When a vacancy of Ge in rutile GeO2 (space group P42/mnm) (charge -2, spin 1, about Ci symmetry, nucleus: Ge with 6 O at 1.77 to 1.95 Å, 3.5 Å from the atom with the most spin, mean of 2 alike) is calculated with HSE06 (remark: the isotropic part lacks core polarization), the principal ⁷³Ge hyperfine value (smallest in size) is 0.56 MHz, the principal ⁷³Ge hyperfine value (middle in size) is 0.63 MHz and the principal ⁷³Ge hyperfine value (largest in size) is 0.67 MHz.
We ran HSE06 on a vacancy neighboring a vacancy ($\mathrm{V_{Ge}}$–$\mathrm{V_{Ge}}$) in diamond-cubic Ge (space group Fd$\bar{3}$m) (at the measured lattice, charge -3, spin 1/2, about C1 symmetry, nucleus: Ge with 4 Ge at 2.45 to 2.52 Å, 2.52 Å from the atom with the most spin) (remark: probably depends on the cell's size; sensitive to the k-mesh; rough, as it's sensitive to the k-mesh; the isotropic part lacks core polarization) and found that its principal ⁷³Ge hyperfine value (smallest in size) is -18.0 MHz, its principal ⁷³Ge hyperfine value (middle in size) is -18.8 MHz and its principal ⁷³Ge hyperfine value (largest in size) is -25.8 MHz.
When interstitial H in zinc-blende SiGe (space group F-43m) (an ordered alloy, charge 0, spin 1/2, about C3v symmetry, nucleus: Ge with 4 Si at 2.38 to 2.41 Å and 1 H at 2.69 Å, 3.86 Å from the atom with the most spin, mean of 3 alike) is calculated with HSE06 (remark: this charge is never the stable one; probably depends on the cell's size; sensitive to the k-mesh; the isotropic part lacks core polarization), the principal ⁷³Ge hyperfine value (smallest in size) is -4.49 MHz, the principal ⁷³Ge hyperfine value (middle in size) is -4.65 MHz and the principal ⁷³Ge hyperfine value (largest in size) is -9.40 MHz.